DFT results

Within r²SCAN, La$_{2}$Te (R$\bar{3}$m) is found to have a largest local moment of 0.21 Bohr magnetons, a net magnetization of 0.00 T, an absolute spin polarisation at the Fermi level of 0.00 % and an E(lowest non-FM order) − E(FM) of -34 meV per magnetic atom.